a MoGe₂N₄ homobilayer, layers parallel, sliding from AbBcBbA BcCaCcB into AbBcBbA CaAbAaC stacking (atomic planes listed from the bottom, A/B/C for anions and a/b/c for cations) was studied in r²SCAN+rVV10 (remark: this method missed its lab check), where its shear DW width (FK model) equals 5.75 nm.
antiparallel bilayer CdI₂-type PbBr₂, sliding AbC AcB → AbC BaC (atomic planes listed from the bottom, A/B/C for anions and a/b/c for cations) was studied in r²SCAN+rVV10 (remark: this method missed its lab check), where its shear DW width (FK model) equals 2.20 nm.
Within optB86b-vdW, a bilayer of SnSSe (S-Sn-Se from the bottom) on SnSSe (Se-Sn-S from the bottom) sliding from AcB CaB to AcB AbC stacking (atomic planes listed from the bottom, A/B/C for anions and a/b/c for cations) (remark: the same calculation in r2SCAN+rVV10 missed its lab check; sensitive to the choice of valence shells) is found to have a shear DW width (FK model) of 3.20 nm.
the AbbA BccB → AbbA CaaC sliding transition in GaSe-type In₂SSe bilayers with S faces at the interface (Se-In-In-S below, S-In-In-Se above) (atomic planes listed from the bottom, A/B/C for anions and a/b/c for cations) was studied in optB86b-vdW (remark: the same calculation in r2SCAN+rVV10 missed its lab check; sensitive to the choice of valence shells), where its shear DW width (FK model) equals 3.08 nm.
Within LDA, a bilayer of MoSiGeN4 (N-Ge-N-Mo-N-Si-N from the bottom) on MoSiGeN4 (N-Si-N-Mo-N-Ge-N from the bottom) sliding from AbBcBbA BcCaCcB to AbBcBbA CaAbAaC stacking (atomic planes listed from the bottom, A/B/C for anions and a/b/c for cations) (remark: the same calculation in r2SCAN+rVV10 missed its lab check) is found to have a shear DW width (FK model) of 7.09 nm.
a bilayer of WSSe (Se-W-S from the bottom) on WSSe (S-W-Se from the bottom) sliding from AbA BcB to AbA CaC stacking (under -2% biaxial strain, stacking listed bottom to top, anions in uppercase) was studied in optB86b-vdW (remark: the same calculation in r2SCAN+rVV10 missed its lab check; sensitive to the choice of valence shells), where its shear DW width (FK model) equals 4.84 nm.
Within optB86b-vdW, a parallel bilayer of GaS sliding from AbbA BccB to AbbA CaaC stacking (at +2% biaxial strain, sites lettered from the bottom, anions in capitals) (remark: the same calculation in r2SCAN+rVV10 missed its lab check) is found to have a shear DW width (FK model) of 3.99 nm.
α-In₂Se₃-prototype Al₂Se₃ bilayer (top layer fourfold side down, bottom layer fourfold side up) sliding from AcBbA BcCaB to AcBbA CaAbC (atomic planes listed from the bottom, A/B/C for anions and a/b/c for cations) was studied in rev-vdW-DF2 (remark: the same calculation in r2SCAN+rVV10 missed its lab check; sensitive to the choice of valence shells), where its shear DW width (FK model) equals 4.69 nm.
Within r²SCAN+rVV10, a bilayer of BiTeBr (Te-Bi-Br from the bottom) on BiTeBr (Br-Bi-Te from the bottom) sliding from AcB CaB to AcB AbC stacking (atomic planes listed from the bottom, A/B/C for anions and a/b/c for cations) (remark: this method missed its lab check) is found to have a shear DW width (FK model) of 2.83 nm.
Within LDA, a bilayer of MoSSe (S-Mo-Se from the bottom) on MoSSe (Se-Mo-S from the bottom) sliding from AbA BcB to AbA CaC stacking (under +4% biaxial strain, stacking listed bottom to top, anions in uppercase) (remark: the same calculation in r2SCAN+rVV10 missed its lab check; rough, as the gap is nearly or fully closed) is found to have a shear DW width (FK model) of 2.97 nm.
a bilayer of α-In₂Se₃-type In₂S₃, upper layer fourfold side up and lower layer fourfold side down, sliding from AbBcA BaCcB to AbBcA CbAaC stacking (under -4% biaxial strain, stacking listed bottom to top, anions in uppercase) was studied in LDA (remark: the same calculation in r2SCAN+rVV10 missed its lab check; a layer's own planes slip at some shifts, so it may keep its form only by symmetry), where its shear DW width (FK model) equals 3.82 nm.
antiparallel bilayer CdI₂-type CaCl₂, sliding AbC AcB → AbC BaC (atomic planes listed from the bottom, A/B/C for anions and a/b/c for cations) was studied in optB86b-vdW (remark: the same calculation in r2SCAN+rVV10 missed its lab check), where its shear DW width (FK model) equals 2.80 nm.
Within optB86b-vdW, a bilayer of GaSe-type GaInS2 (S-Ga-In-S from the bottom) on GaSe-type GaInS2 (S-In-Ga-S from the bottom) sliding from AbbA BccB to AbbA CaaC stacking (sites lettered from the bottom, anions in capitals) (remark: the same calculation in r2SCAN+rVV10 missed its lab check) is found to have a shear DW width (FK model) of 3.59 nm.